[PET-OMat-S (machine-learned potential)] ordered AlP₀.₂Sb₀.₈ (Imm2): enthalpy of formation = -0.22 eV/atom
[LDA] (0 1 0)-oriented SnGeSb₂Te₅ surface (Cm), 9.3 Å film: work function = 4.92 eV
[PET-OMat-S (machine-learned potential)] TiRuNiAl (P4mm): G_VRH = 87.89 GPa, Hill-averaged Young's modulus = 226.3 GPa, elastic modulus C11 = 289.2 GPa, elastic modulus C12 = 126.8 GPa, elastic modulus C13 = 114.3 GPa, elastic modulus C33 = 308.9 GPa
[PBE] Co2NiSi6 (Immm), (100) surface, 3.8 Å film: DOS within ~0.2 eV of EF = 0.525 states/eV per atom
[HSE06] LiMgH3 (R3c), (11-20) surface, 5.0 Å film: calculated band gap = 3.96 eV
[PET-MAD-S 1.6 (machine-learned potential)] Hf₅ZrN₆ (P2/m), neutral point defect Nᵢ, 24-atom cell, from the pure elements: E_f = 3.23 eV
[PBE] NbCoTe₂ (P2₁/c), nanosheet, 2 layers: DOS within ~0.2 eV of EF = 0.794 states/eV per atom
[r2SCAN] trigonal lithium niobate: G_VRH = 67.24 GPa, Hill-averaged Young's modulus = 169.2 GPa, elastic modulus C11 = 206.6 GPa, elastic modulus C12 = 61.66 GPa, elastic modulus C13 = 68.75 GPa, elastic modulus C33 = 240.8 GPa [expt.: shear modulus = 68 GPa, Young's modulus = 170 GPa, C11 = 200 GPa (trigonal, single crystal, 298 K, adiabatic), C12 = 53 GPa (trigonal, single crystal, 298 K), C13 = 75 GPa (trigonal, single crystal, 293 K, ultrasonic), C33 = 242.4 GPa (single crystal)]